La₃AuIn₂ [P4/mmm]
functional: LDA
ΔHf: -0.60 eV per atom

Na₄BaSr₃As₄ [P4̄3m]
functional: HSE06
VRH shear modulus G: 15.92 GPa
E_VRH: 40.64 GPa
highest Γ-point phonon frequency of the simulation cell: 185.8 cm^-1
energy relative to the composition-weighted average of NaSrAs and NaBaAs in their F4̄3m forms: 4.604 meV per atom
Poisson's ratio (Hill): 0.277
speed of sound (longitudinal, polycrystalline): 3.885 km s⁻¹

KSmSe₂ [R3̄m], at p = 1 GPa
functional: PBEsol+U
calculated VBM–CBM gap: 0.00 eV

Cs₄AuCuAs₂ [C2/m], -0.75% uniaxial deformation along [100]
functional: GGA-PBEsol
wavenumber of the lowest-lying optical phonon at the Brillouin zone centre (negative if imaginary): 35.47 cm^-1